Formula  Space group  Case  Functional  Remark  Calculated electronic band gap [eV]
PtLi2Cu4  I4/mmm  in the unit cell of PtAu2Cu4  r2SCAN+SOC  -  0.00
Sn2GeSi  P-4m2  -1% isotropic strain within the (001) plane  HSE06  -  0.59
WOF3  Cmcm  +2.4% isotropic strain within the (100) plane  HISS+SOC  -  0.00
NbAu2  P6/mmm  at 4 GPa  LDA  -  0.00
Na2CuAsTe4  I-42m  -  HISS  doubtful  0.73
ZnHgTi2O6  R3  +2.4% uniaxial deformation along [0001]  r2SCAN+D3(BJ)  -  2.76
VCr  Pm-3m  -  LDA (VWN)  -  0.00
CuAgCoBr4  I-4  -  LDA+U  -  1.79
MgSc2Pd3  P4/mmm  under 10 GPa pressure  PBEsol  -  0.00
CsRb3Pd2Te4  C2  -  optB88-vdW  -  0.69
Sr4NiAu  P4/mmm  -  HSE06  -  0.00
BeMg3S4  Cm  -  HSE06  -  4.54
BaAlSnH  P3m1  -  HSE06  -  1.10
MgZn2CdS3Se  Cm  -  vdW-DF-C09  -  1.62
ZnCd3Zr4Bi4  I4mm  -  r2SCAN+SOC  -  0.00
Cs2TaOBrF4  I4mm  -  PBEsol  -  4.08